{"compound": "VCr5", "space_group": "Cmmm", "method": "r2SCAN-L", "average DOS within approximately ±0.2 eV of the Fermi level [states/eV per atom]": 0.580}